DFT results

formula	symmetry	system	theory	work function [eV]
Sc5Ru4Ga	P4/mmm	(110) surface, 9.1 Å film	DFT (r2SCAN)	4.0
BaRh₂Sb	No. 166	(10-10) surface plane, 5.2 Å thick film	r²SCAN+rVV10	2.7
PtNiCu₃	No. 44	(110) surface plane, 8.4 Å thick film	DFT-PBEsol	5.2
La₄HfAs₅	No. 79	(100) surface plane, 9.4 Å thick film	MS1	3.0
TaCo₂Ni	-	(100)-oriented film, ~9 Å thick, outermost Co replaced by Cu	DFT-PBEsol	4.5
BaCu₂Ga₅	No. 71	(010) surface plane, 10.6 Å thick film	r²SCAN+SOC	4.0
Ti₄CoGe₃	No. 140	(101) surface plane, 6.6 Å thick film	HISS	3.8
VIrGa	P-62m	(10-10) surface, 12.4 Å film	r²SCAN+rVV10	4.7